Simulation summary

## AlAsO3 (space group R-3)
r2SCAN+rVV10 results
vibrational free energy (50 K): 81 meV/atom
vibrational free energy (100 K): 80 meV/atom
vibrational free energy (200 K): 75 meV/atom
vibrational free energy (298 K): 63 meV/atom
vibrational free energy (600 K): -6 meV/atom
vibrational free energy (1000 K): -151 meV/atom

## AgNO<sub>2</sub> (space group Imm2, #44), p-type carriers
HSE06+SOC results
Seebeck coefficient at 900 K (doping 1e+18 per cm³): 802 μV/K
Seebeck coefficient at 900 K (doping 1e+19 per cm³): 604 μV/K
Seebeck coefficient at 900 K (doping 1e+20 per cm³): 406 μV/K
Seebeck coefficient at 900 K (doping 1e+21 per cm³): 218 μV/K

## LaSeCl (space group Pnma, #62)
r2SCAN+rVV10 results
rms displacement along one axis at 298 K (La): 0.087 Å
rms displacement along one axis at 298 K (Se): 0.090 Å
rms displacement along one axis at 298 K (Cl): 0.094 Å

## SnBeAsP (space group Cc, #9)
HSE06+SOC results
undoped conductivity over relaxation time (best conducting, 900 K): 0.0027 ×10¹⁸ per Ω m s
undoped conductivity over relaxation time (second, 900 K): 0.0019 ×10¹⁸ per Ω m s
undoped conductivity over relaxation time (third, 900 K): 0.00085 ×10¹⁸ per Ω m s

## hexagonal InGdO<sub>3</sub>, evaluated at temperature T = 300 K
r2SCAN results
cubic forces at classical thermal displacements percent of harmonic: 16
four phonon percent of heat carrying phonons scattering: 3
tunnelling percent of conductivity: 4

## Sr4GeS5 (space group I4)
r2SCAN+rVV10 results
spontaneous polarisation: 14.6 μC/cm²
switching barrier upper bound: 25.9 meV/atom
polar well depth upper bound: 25.9 meV/atom
ideal switching field upper bound: 18.6 MV/cm
non-polar reference's energy above the crystal: 25.9 meV/atom

## HoCo2Si2 (space group I4/mmm, No. 139)
r2SCAN results
electron phonon coupling lambda: 0.18
three lowest branches share of lambda: 28 %
superconducting temperature without 4f moments: 0.00 K
superconducting temperature anisotropic without 4f moments: 0.00 K
Sommerfeld coefficient with phonon enhancement: 5.7 mJ/(K² mol of formula units)
states of both spins at Fermi level: 0.41 per eV per atom

## Ba3SrMg2Si4O14 (space group Cm)
r2SCAN results
rms displacement at 298 K (Ba, a): 0.087 Å
rms displacement at 298 K (Ba, b): 0.084 Å
rms displacement at 298 K (Ba, c): 0.085 Å
rms displacement at 298 K (Sr, a): 0.076 Å
rms displacement at 298 K (Sr, b): 0.100 Å
rms displacement at 298 K (Sr, c): 0.086 Å

## Ca3Sc2Ge3O12 (space group Ia-3d)
r2SCAN results
electron Frohlich coupling: 1.88
electron polaron binding: 140 meV
electron polaron mass: 0.68 m_e
mean longitudinal polar phonon: 72 meV

## BiIn2Te4 (space group P4/nnc), at 300 K
r2SCAN+rVV10 results
median free path (heat carriers): 50 nm
median speed (heat carriers): 1.3 km/s
median lifetime (heat carriers): 43 ps

## CaSeO<sub>3</sub> (space group P2<sub>1</sub>/c, #14), evaluated at temperature T = 600 K
r2SCAN results
lattice thermal conductivity within one 100 nm grain (a): 1.1 W/(m K)
lattice thermal conductivity within one 100 nm grain (b): 1.8 W/(m K)
lattice thermal conductivity within one 100 nm grain (c): 1.6 W/(m K)

## B<sub>2</sub>SeS<sub>2</sub> (space group I4<sub>1</sub>md, #109), evaluated at temperature T = 600 K
r2SCAN results
lattice thermal conductivity (a): 7.5 W/(m K)
lattice thermal conductivity (b): 7.5 W/(m K)
lattice thermal conductivity (c): 7.5 W/(m K)

## GaRuF6 (space group R-3)
r2SCAN results
mean on site force constant (Ga): 334 N/m
mean on site force constant (Ru): 528 N/m
mean on site force constant (F): 147 N/m

## Ba2GeSb4S10 (space group P42/mbc)
r2SCAN and r2SCAN+rVV10 results
static permittivity: 20.2

## SnGeS<sub>2</sub> (space group Pmn2<sub>1</sub>, #31)
r2SCAN+rVV10 and r2SCAN results
largest shear thickness coupling k2: 3.7 %
largest clamped film e31f: 0.35 C/m²
largest harvesting figure: 0.62 GPa

## Be3Mn4Ge3O12S (space group P-43n), at 300 K
r2SCAN+U results
lattice thermal conductivity: 10 W/(m K)
isotopically pure lattice thermal conductivity: 10 W/(m K)
lattice thermal conductivity in 100 nm grains: 4.4 W/(m K)
lattice thermal diffusivity: 4.7 mm²/s
isochoric heat capacity: 2.20 MJ/(m³ K)
heat capacity weighted anharmonic linewidth percent of frequency: 1.1

## ZnCu<sub>2</sub>SiS<sub>4</sub> (space group Pmn2<sub>1</sub>, #31), evaluated at temperature T = 300 K
r2SCAN results
lattice thermal conductivity: 7.7 W/(m K)
isotopically pure lattice thermal conductivity: 7.8 W/(m K)
lattice thermal conductivity in 100 nm grains: 2.7 W/(m K)
lattice thermal diffusivity: 3.8 mm²/s
isochoric heat capacity: 2.03 MJ/(m³ K)
heat capacity weighted anharmonic linewidth percent of frequency: 2.3

## Ti<sub>3</sub>PtSr<sub>4</sub>O<sub>12</sub> (space group P4/m, #83), n-type carriers
r2SCAN+SOC results
Seebeck coefficient at 900 K (doping 1e+18 per cm³): -610 μV/K
Seebeck coefficient at 900 K (doping 1e+19 per cm³): -412 μV/K
Seebeck coefficient at 900 K (doping 1e+20 per cm³): -223 μV/K
Seebeck coefficient at 900 K (doping 1e+21 per cm³): -105 μV/K

## TaCrBa<sub>2</sub>S<sub>6</sub> (space group R-3m, #166)
r2SCAN and PBEsol+U results
remark: has imaginary modes
electronic permittivity: 10.8
refractive index: 3.29
birefringence: 0.269
reflectance below the gap: 0.285
electronic polarisability: 42.2 Å³ per formula unit
highest polar longitudinal frequency: 404 cm-1

## Ca6MnN5 (space group P63/mcm), at 300 K
r2SCAN results
frequency below which heat is carried (50%): 71 cm-1
frequency below which heat is carried (90%): 199 cm-1

## Bi10Mo3O24 (space group C2), electrons
r2SCAN+SOC results
Seebeck coefficient at 300 K (doping 1e+18 per cm³): -645 μV/K
Seebeck coefficient at 300 K (doping 1e+19 per cm³): -447 μV/K
Seebeck coefficient at 300 K (doping 1e+20 per cm³): -253 μV/K
Seebeck coefficient at 300 K (doping 1e+21 per cm³): -83 μV/K

## Co<sub>2</sub>Na<sub>7</sub>RbO<sub>6</sub> (space group C2/m, #12)
r2SCAN and HSE06 results
static permittivity: 9.6

## half-Heusler ScPdSb (space group F-43m), electrons
r2SCAN+SOC results
remark: The undoped crystal's own electrons and holes change the coefficient by 10 μV/K or more up to 10¹⁸ per cm³ at 300 K, up to 10¹⁹ at 600 K and up to 10²⁰ at 900 K, and the second set's often at heavier doping and lower temperature too. Those values, of which some even have their sign reversed, hang on the gap, and on giving electrons and holes the same relaxation time. HSE06 gives these bands a gap of 0.40 eV
Seebeck coefficient at 300 K (doping 1e+18 per cm³): -515 μV/K
Seebeck coefficient at 300 K (doping 1e+19 per cm³): -415 μV/K
Seebeck coefficient at 300 K (doping 1e+20 per cm³): -222 μV/K
Seebeck coefficient at 300 K (doping 1e+21 per cm³): -67 μV/K

## Ga<sub>5</sub>CuSe<sub>8</sub> (space group P-42m, #111), evaluated at temperature T = 300 K
r2SCAN results
median free path (heat carriers): 98 nm
median speed (heat carriers): 2.0 km/s
median lifetime (heat carriers): 43 ps